Calculated properties

monoclinic V-Ni-Pt compound VNi6Pt2 (C2/m, #12) was studied in r2SCAN, where its ΔE_f equals -0.19 eV atom⁻¹.
cubic magnesium gold antimonide MgAuSb (F-43m, #216) was studied in r2SCAN, where its ΔE_f equals -0.48 eV atom⁻¹.